Calculated properties

## wurtzite gallium nitride, H_i, charge -1, C3v symmetry
RPBE at r2SCAN's lattice results
interatomic distance d_H–Ga from the defect H, averaged over 3 adjacent Ga atoms: 1.841 angstrom